According to r2SCAN, ZrSi2-type hafnium disilicide has a stiffness coefficient c11 of 258 GPa, a stiffness coefficient c12 of 78.4 GPa, a stiffness coefficient c13 of 97.4 GPa, a stiffness coefficient c22 of 190 GPa, a stiffness coefficient c23 of 74.4 GPa and a stiffness coefficient c33 of 301 GPa.
At the r2SCAN+rVV10 level, ScCa4Te5 (I4/mmm) shows a stiffness coefficient c11 of 83.2 GPa, a stiffness coefficient c12 of 41.3 GPa, a stiffness coefficient c13 of 13.6 GPa, a stiffness coefficient c33 of 107 GPa, a stiffness coefficient c44 of 21.4 GPa and a stiffness coefficient c66 of 48.1 GPa.
According to r2SCAN, ZnMgGeO4 (P4_122) has a stiffness coefficient c11 of 314 GPa, a stiffness coefficient c12 of 87.0 GPa, a stiffness coefficient c13 of 140 GPa, a stiffness coefficient c33 of 248 GPa, a stiffness coefficient c44 of 117 GPa and a stiffness coefficient c66 of 59.2 GPa.
At the r2SCAN level, Pt2Ni2TiHf2As4 (Pm) shows a stiffness coefficient c44 of 71.8 GPa, a stiffness coefficient c55 of 49.4 GPa, a stiffness coefficient c66 of 59.0 GPa, a stiffness coefficient c15 of 13.0 GPa, a stiffness coefficient c25 of 13.1 GPa and a stiffness coefficient c35 of 22.0 GPa.
At the r2SCAN level, CuAgF3 (P-1) shows a stiffness coefficient c44 of 21.3 GPa, a stiffness coefficient c55 of 21.1 GPa, a stiffness coefficient c66 of 20.9 GPa, a stiffness coefficient c14 of -2.6 GPa, a stiffness coefficient c15 of -1.5 GPa and a stiffness coefficient c16 of -5.9 GPa.
According to r2SCAN, Pd4BaSbAs2 (P4/mmm) has a stiffness coefficient c11 of 151 GPa, a stiffness coefficient c12 of 68.1 GPa, a stiffness coefficient c13 of 72.5 GPa, a stiffness coefficient c33 of 112 GPa and a stiffness coefficient c66 of 19.5 GPa.
According to r2SCAN, YScHg (P21/m) has a stiffness coefficient c11 of 87.1 GPa, a stiffness coefficient c12 of 56.6 GPa, a stiffness coefficient c13 of 60.5 GPa, a stiffness coefficient c22 of 109 GPa, a stiffness coefficient c23 of 46.6 GPa and a stiffness coefficient c33 of 103 GPa.
At the r2SCAN level, Ga2MnSc6 (P-62m) shows a stiffness coefficient c11 of 132 GPa, a stiffness coefficient c12 of 33.2 GPa, a stiffness coefficient c13 of 51.6 GPa, a stiffness coefficient c33 of 94.9 GPa and a stiffness coefficient c44 of 53.1 GPa.
At the r2SCAN level, Zn2Pt3Y (P6/mmm) shows a stiffness coefficient c11 of 278 GPa, a stiffness coefficient c12 of 96.9 GPa, a stiffness coefficient c13 of 110 GPa, a stiffness coefficient c33 of 294 GPa and a stiffness coefficient c44 of 63.6 GPa.
At the r2SCAN level, La6Sb4O12Se3 (Fd-3m) shows a stiffness coefficient c11 of 135 GPa, a stiffness coefficient c12 of 66.5 GPa and a stiffness coefficient c44 of 36.6 GPa.
At the r2SCAN level, Ba(SCN)Cl (P21/m) shows a stiffness coefficient c44 of 17.0 GPa, a stiffness coefficient c55 of 13.9 GPa, a stiffness coefficient c66 of 13.7 GPa, a stiffness coefficient c15 of -7.8 GPa, a stiffness coefficient c25 of 0.2 GPa and a stiffness coefficient c35 of 0.5 GPa.
According to r2SCAN, BaSeF6 (R-3m) (remark: elastically unstable) has a stiffness coefficient c11 of 79.6 GPa, a stiffness coefficient c12 of 33.3 GPa, a stiffness coefficient c13 of 26.1 GPa, a stiffness coefficient c33 of 73.5 GPa, a stiffness coefficient c44 of -1.7 GPa and a stiffness coefficient c14 of -5.3 GPa.
At the r2SCAN level, Al2Au2Se3S (C2) shows a stiffness coefficient c46 of 11.3 GPa.
According to r2SCAN+U, TiV(PO4)2 (P1) has a stiffness coefficient c11 of 218 GPa, a stiffness coefficient c12 of 90.7 GPa, a stiffness coefficient c13 of 99.3 GPa, a stiffness coefficient c22 of 236 GPa, a stiffness coefficient c23 of 108 GPa and a stiffness coefficient c33 of 236 GPa.
According to r2SCAN+U, Ti3O5F (P-1) has a stiffness coefficient c24 of -45.7 GPa, a stiffness coefficient c25 of -24.8 GPa, a stiffness coefficient c26 of -58.6 GPa, a stiffness coefficient c34 of -22.7 GPa, a stiffness coefficient c35 of -29.8 GPa and a stiffness coefficient c36 of 14.1 GPa.
According to r2SCAN+rVV10, C12H14N2O6P2Zn (P-1) has a stiffness coefficient c44 of 11.7 GPa, a stiffness coefficient c55 of 19.3 GPa, a stiffness coefficient c66 of 15.2 GPa, a stiffness coefficient c14 of -3.0 GPa, a stiffness coefficient c15 of -3.4 GPa and a stiffness coefficient c16 of 0.8 GPa.